First-principles data

loss of OH from TiCl₂(OH) to give TiCl₂ in the gas phase
functional: B2GP-PLYP-D3(BJ)//ωB97X-D3(BJ)
remark: not checked against measurements
dissociation energy at 0 K: 4.95 eV

reaction InFBr₂(g) → InFBr(g) + Br(g)
functional: PBE0-D3(BJ)//ωB97X-D3(BJ)
remark: not checked against measurements
dissociation energy at 0 K: 3.09 eV

reaction SnH₂I₂(g) → SnHI₂(g) + H(g)
functional: B2GP-PLYP-D3(BJ)//ωB97X-D3(BJ)
remark: not checked against measurements
dissociation energy at 0 K: 2.79 eV

reaction PHBr(g) → PH(g) + Br(g)
functional: CCSD(T)//ωB97X-D3(BJ)
remark: not checked against measurements
dissociation energy at 0 K: 2.63 eV

gas-phase dissociation ZnMe(O2CH) → ZnMe + O2CH
functional: r²SCAN-D4//ωB97X-D3(BJ)
remark: not checked against measurements
dissociation energy at 0 K: 4.32 eV

dissociation of gaseous Ti(NH₂) into Ti and NH₂
functional: PBE0-D3(BJ)//ωB97X-D3(BJ)
remark: not checked against measurements; a ground state's spin is unsure
dissociation energy at 0 K: 3.63 eV

reaction WO(NH₂)(g) → W(NH₂)(g) + O(g)
functional: B2GP-PLYP-D3(BJ)//ωB97X-D3(BJ)
remark: not checked against measurements; a ground state's spin is unsure
dissociation energy at 0 K: 7.54 eV

loss of NH₂ from MoF(NH₂) to give MoF in the gas phase
functional: B2GP-PLYP-D3(BJ)//ωB97X-D3(BJ)
remark: not checked against measurements
dissociation energy at 0 K: 3.55 eV

the gas-phase dissociation CoOF2 → CoF2 + O
functional: r²SCAN-D4//ωB97X-D3(BJ)
remark: not checked against measurements
dissociation energy at 0 K: 3.02 eV

As + O dissociation channel of the isolated AsO molecule
functional: B2GP-PLYP-D3(BJ)//ωB97X-D3(BJ)
remark: not checked against measurements
dissociation energy at 0 K: 4.91 eV

reaction RuF(OH)(g) → Ru(OH)(g) + F(g)
functional: CCSD(T)//ωB97X-D3(BJ)
remark: not checked against measurements
dissociation energy at 0 K: 5.27 eV

gas-phase dissociation Ta(OEt) → Ta + OEt
functional: CCSD(T)//ωB97X-D3(BJ)
remark: not checked against measurements; includes a large, rough spin-orbit shift; spin-contaminated; an atom's spin-orbit lowering may be too small; a structure keeps a stray imaginary mode
dissociation energy at 0 K: 4.45 eV

gas-phase dissociation Ge(NMe2)2 → Ge(NMe2) + NMe2
functional: B2GP-PLYP-D3(BJ)//ωB97X-D3(BJ)
remark: not checked against measurements
dissociation energy at 0 K: 2.93 eV

gas-phase dissociation W(tBu)Cl5 → WCl5 + tBu
functional: B2GP-PLYP-D3(BJ)//ωB97X-D3(BJ)
remark: not checked against measurements
dissociation energy at 0 K: 0.88 eV

gas-phase dissociation NtBu → (CH3)2CN + CH3, parent molecule: tert-butylnitrene
functional: PBE0-D3(BJ)//ωB97X-D3(BJ)
remark: not checked against measurements
dissociation energy at 0 K: 0.80 eV

gas-phase dissociation SnH3Ph → SnH2Ph + H
functional: B2GP-PLYP-D3(BJ)//ωB97X-D3(BJ)
remark: not checked against measurements
dissociation energy at 0 K: 3.11 eV

reaction TaO(NH₂)₃(g) → Ta(NH₂)₃(g) + O(g)
functional: B2GP-PLYP-D3(BJ)//ωB97X-D3(BJ)
remark: not checked against measurements
dissociation energy at 0 K: 8.52 eV

reaction SeF₅(g) → SeF₄(g) + F(g)
functional: PBE0-D3(BJ)//ωB97X-D3(BJ)
remark: not checked against measurements
dissociation energy at 0 K: 1.30 eV

gas-phase dissociation CuCp(py) → CuCp + pyridine, py: pyridine
functional: ωB97M-V//ωB97X-D3(BJ)
remark: not checked against measurements
dissociation energy at 0 K: 1.52 eV

gas-phase dissociation SiMe3(SMe) → SiMe2(SMe) + CH3
functional: B2GP-PLYP-D3(BJ)//ωB97X-D3(BJ)
remark: not checked against measurements
dissociation energy at 0 K: 3.76 eV

the gas-phase dissociation OsF5 → OsF4 + F
functional: B2GP-PLYP-D3(BJ)//ωB97X-D3(BJ)
remark: not checked against measurements; a ground state's spin is unsure
dissociation energy at 0 K: 3.14 eV

gas-phase dissociation BCl(NMe2)2 → BCl(NMe2) + NMe2
functional: r²SCAN-D4//ωB97X-D3(BJ)
remark: not checked against measurements
dissociation energy at 0 K: 4.35 eV

loss of C₂H₄ from GaF₃(C₂H₄) to give GaF₃ in the gas phase
functional: CCSD(T)//ωB97X-D3(BJ)
remark: not checked against measurements
dissociation energy at 0 K: 0.68 eV

the gas-phase dissociation InCl3(NHMe2) → InCl2(NHMe2) + Cl
functional: PBE0-D3(BJ)//ωB97X-D3(BJ)
remark: not checked against measurements
dissociation energy at 0 K: 3.99 eV